Simulation summary

diffusive transport of ruthenium along the Ir(111)/TiN(111) coincidence interface (TiN terminated by Ti), 16:13 surface unit cells, twist angle 13.9°, in-plane strain in TiN of 0.8% and 0.8% / r²SCAN (remark: this method missed its lab check; an idealized interface; metastable, as the host can rebuild around the defect) / migration energy of the Ru–vacancy pair on Ir sites along [-101]: 2.89 eV / migration energy of the Ru–vacancy pair on Ir sites along [1-21]: 2.89 eV